Computed values

DFT (PBEsol) run on hafnium vanadium nickel germanide (HfVNi2Ge4) in P4mm, No. 99 finished: cell volume per atom = 14.4 Å³ per atom
r2SCAN meta-GGA run on ordered Hf0.75Ti0.25P in P3m1, No. 156 (remark: without LO-TO splitting) finished: ω_max(Γ) = 389 cm⁻¹
vdW-DF3-opt2 run on calcium tin telluride (CaSnTe2) in P4/mmm, No. 123 finished: CBM effective mass = 0.09 m_0
DFT (PBEsol) run on MgPb3S4 in C2/m (remark: doubtful) finished: ε(0) = 61.5
r2SCAN meta-GGA run on Au2HgSnS3Te in Cm, No. 8 (remark: without LO-TO splitting) finished: ω_max(Γ) = 344 cm⁻¹
DFT (PBEsol) run on gadolinium silver oxide (GdAgO2) in R-3m, No. 166 (remark: without LO-TO splitting) finished: ω_max(Γ) = 599 cm⁻¹
DFT (PBEsol) run on intermetallic Al2RuPd in Fm-3m, No. 225 finished: near-Fermi-level density of states (DOS, window half-width ≈ 0.2 eV) = 0.345 states/eV per atom
WC run on lead strontium sulfide (Pb2SrS3) in P-3m1, No. 164 finished: formation energy from the elements = -1.22 eV/atom